First-principles data

Within r2SCAN meta-GGA, Ni1 Pd1 Si2 Zr1 (I-4m2) (remark: without LO-TO splitting) is found to have an ω<sub>max</sub>(Γ) of 515 cm⁻¹.
Ir5Pt (Cmmm) (+2% biaxial strain in the (001) plane, other dimensions held) was studied in DFT (PBEsol) (remark: without LO-TO splitting), where its ω<sub>max</sub>(Γ) equals 182 cm⁻¹.
Li6PO5I (F-43m) was studied in SOGGA (remark: without LO-TO splitting), where its ω<sub>max</sub>(Γ) equals 996 cm⁻¹.
As measured, unstrained KTaO3 (cubic perovskite, Pm-3m) has a highest zone-centre phonon of 838 cm⁻¹ (295 K, infrared reflectance). Within DFT (PBEsol), KTaO<sub>3</sub> (potassium tantalate) (Pm-3m) (-0.75% biaxial strain in the (110) plane) (remark: without LO-TO splitting) is found to have an ω<sub>max</sub>(Γ) of 560 cm⁻¹.
Within DFT (PBEsol), C4 Ta1 Ti2 W1 (P2/m) (remark: without LO-TO splitting) is found to have an ω<sub>max</sub>(Γ) of 728 cm⁻¹.
Within Stillinger-Weber (force field), ordered CdS<sub>0.5</sub>Te<sub>0.5</sub> (Pmn2<sub>1</sub>) (remark: without LO-TO splitting) is found to have an ω<sub>max</sub>(Γ) of 358 cm⁻¹.
ordered ZnSe<sub>0.25</sub>Te<sub>0.75</sub> (Pmm2) was studied in r2SCAN+D4 (remark: without LO-TO splitting), where its ω<sub>max</sub>(Γ) equals 208 cm⁻¹.
Within HSE06 hybrid DFT, B1 C2 In2 (I4/mmm) (remark: without LO-TO splitting) is found to have an ω<sub>max</sub>(Γ) of 1504 cm⁻¹.
Within DFT-LDA, B2 cesium hydride (remark: without LO-TO splitting) is found to have an ω<sub>max</sub>(Γ) of 417 cm⁻¹.
Cd1 Te4 V2 (C2/m) was studied in MACE-MPA-0 (machine-learned potential) (remark: without LO-TO splitting), where its ω<sub>max</sub>(Γ) equals 215 cm⁻¹.
In7 Zn2 (P-31m) was studied in HSE06 hybrid DFT (remark: without LO-TO splitting), where its ω<sub>max</sub>(Γ) equals 130 cm⁻¹.
CaAl<sub>2</sub>O<sub>4</sub> (monocalcium aluminate) (P2<sub>1</sub>/m) was studied in HSE06 hybrid DFT (remark: without LO-TO splitting), where its ω<sub>max</sub>(Γ) equals 751 cm⁻¹.
Within DFT (PBEsol), Ba2CdO3 (P-3m1) (remark: without LO-TO splitting) is found to have an ω<sub>max</sub>(Γ) of 406 cm⁻¹.
Au1 Cu5 (C2/m) (on the lattice of Cu5In) was studied in PET-MAD-S 1.6 (machine-learned potential) (remark: without LO-TO splitting), where its ω<sub>max</sub>(Γ) equals 211 cm⁻¹.
Within HSE12, α-diplatinum silicide (+2.4% biaxial strain in the (100) plane) (remark: without LO-TO splitting) is found to have an ω<sub>max</sub>(Γ) of 326 cm⁻¹.
Within PET-OMat-S (machine-learned potential), Hf2 Pd1 Si2 (Immm) (at 4.5 GPa) (remark: without LO-TO splitting) is found to have an ω<sub>max</sub>(Γ) of 455 cm⁻¹.